Simulation summary

Q: What does HISS+SOC give for Ca4Cd4SiGe3 (I4mm) (remark: doubtful)?
A: The density of states within about 0.4 eV of the Fermi energy is 0.114 states/eV per atom.

Task: estimate the HISS+SOC result for Mg5CdS2Se4 (P1).
Answer: volume 25.3 Å³/atom

Q: What does r2SCAN+rVV10 give for CaLaPd (Cmcm)?
A: The density of states within about 0.2 eV of the Fermi energy is 0.814 states/eV per atom.

Task: estimate the hybrid DFT (HSE06) result for TiSiC2 (P3m1) (at 12 GPa).
Answer: calculated band gap 1.64 eV

Task: estimate the hybrid DFT (HSE06) result for WCu4Al3 (P4/mmm) (remark: doubtful: it relaxed to a cell whose proportions differ from the given one's by over 8%).
Answer: volume 13.1 Å³/atom

Q: What does SCAN give for Nb3Ru (Fm-3m) (at 5 GPa)?
A: The density of states within about 0.2 eV of the Fermi energy is 0.544 states/eV per atom and the mean Fermi velocity ⟨vF⟩ is 5.665 10⁵ m/s.

Task: estimate the SevenNet-0 (machine-learned potential) result for TaNi5 (F-43m).
Answer: vL (polycrystal) 5.253 km/s, polycrystalline shear wave velocity 2.445 km/s and Debye temperature from elastic constants 359.4 K

Q: What does HISS give for TaRh2B4 (Immm) (+0.75% uniaxial strain along [001])?
A: The calculated band gap is 0.00 eV.

Q: What does PBEsol+D3 give for SnGe3 (R3m) (+1% biaxial strain in the (0001) plane)?
A: The calculated band gap is 0.00 eV.

Q: What does PBEsol+DMFT give for FeCuN (P4/nmm)?
A: The largest long-lived d-shell local moment in the paramagnetic state is 1.528 μB, the max. instantaneous d moment is 2.267 μB and the effective mass enhancement is 2.860.

Task: estimate the DFT (r2SCAN) result for LaTeF (P63/mmc).
Answer: lowest ω_opt(Γ) (< 0 if imaginary) 74.75 cm⁻¹, directionally averaged lattice thermal conductivity κL at 300 K 4.785 W/(m K), lattice thermal conductivity perpendicular to the c axis at 300 K 4.396 W/(m K), lattice thermal conductivity κL along c at 300 K 5.564 W/(m K) and isotopically pure lattice thermal conductivity κ_pure at 300 K, averaged over x, y and z 4.904 W/(m K)

Q: What does hybrid DFT (HSE06) give for TaRhNiCu (I-4m2) (remark: doubtful: it includes the strain energy of another functional's geometry)?
A: The formation enthalpy is -0.40 eV/atom.

Task: estimate the SevenNet-0 (machine-learned potential) result for Ta2V3W (R-3m).
Answer: single-crystal elastic constant C44 44.81 GPa, Poisson's ratio from the Hill-averaged bulk and shear moduli 0.406, vL (polycrystal) 4.914 km/s, polycrystalline shear wave velocity 1.958 km/s and Debye temperature from elastic constants 263.5 K

Task: estimate the AM05 result for Zr2VWCo2Si4 (C222).
Answer: magnetic moment per atom 0.31 Bohr magnetons per atom

Q: What does AM05 give for CsLi2Sb (R-3m)?
A: The hole conductivity effective mass (directional harmonic mean) is 0.312 m_0.

Q: What does DFT (PBEsol) give for Cd4MgTe5 (R3m)?
A: The volume is 34.0 Å³/atom.

Task: estimate the AM05+SOC result for Co2In3 (P-3m1).
Answer: magnetic moment per atom 0.16 Bohr magnetons per atom

Task: estimate the hybrid DFT (HSE06) result for Sc2AlN3 (I4/mmm) (+1% biaxial strain in the (001) plane).
Answer: strain component in the direction normal to (001) -0.656 %

Q: What does BEEF-vdW give for Ti2HgI2Br2 (C2/m) (remark: doubtful: it relaxed to a cell whose proportions differ from the given one's by over 8%)?
A: The conduction-band effective mass is 1.54 m_0.

Task: estimate the DFT (PBEsol) result for Sn2Pb3Se2Te3 (R3m) (-2.4% uniaxial strain along [1-100]).
Answer: lowest ω_opt(Γ) (< 0 if imaginary) 33.87 cm⁻¹

Task: estimate the vdW-DF-C09 result for MgZn7O8 (P3m1) (+3% biaxial strain in the (0001) plane).
Answer: calculated band gap 1.20 eV

Task: estimate the hybrid DFT (HSE06) result for Sr3OS2 (P-3m1).
Answer: volume 23.7 Å³/atom

Task: estimate the DFT (PBEsol) result for HgSn2Se2Te (P3m1) (on the lattice of PbSn2Se2Te).
Answer: density of states within about 0.2 eV of the Fermi energy 0.303 states/eV per atom

Task: estimate the PET-OMat-S+D3(BJ) (machine-learned potential) result for CdHgZn4S6 (P3m1).
Answer: bulk modulus K 68 GPa

Task: estimate the DFT (r2SCAN) result for wurtzite MgO (P63mc).
Answer: highest zone-center phonon frequency of the computed cell 584.7 cm⁻¹

Task: estimate the DFT (LDA) result for NbWRuCu (Pmm2).
Answer: density of states within about 0.2 eV of the Fermi energy 0.803 states/eV per atom and mean Fermi velocity ⟨vF⟩ 3.408 10⁵ m/s

Task: estimate the DFT (PBEsol) result for MgNi2B2 (I4/mmm).
Answer: bulk modulus K 196 GPa

Task: estimate the HSE12s result for LuYO4 (Cm).
Answer: calculated band gap 6.27 eV

Task: estimate the DFT (PBEsol) result for InAu2ZnGa (P3m1).
Answer: volume 19.6 Å³/atom

Task: estimate the TASK result for SeO2 (Pmc21) (+3% uniaxial strain along [010]).
Answer: calculated minimum vertical band gap 4.982 eV

Q: What does r2SCAN+rVV10+SOC give for TaF4 (I4/mmm) (-3% biaxial strain in the (001) plane)?
A: The volume is 11.9 Å³/atom.

Q: What does DFT (r2SCAN) give for Ba2CaSe3 (P-3m1)?
A: The calculated minimum vertical band gap is 2.720 eV.